DFT results

1. Ni segregant at the Σ11 (113)[1-10] STGB in fcc Rh, segregation site: most compressed Rh, boundary area per solute atom = 0.84 nm²: r2SCAN (remark: this method missed its lab check) segregation energy from substitutional solution in bulk rhodium (negative when the solute is bound) -0.04 eV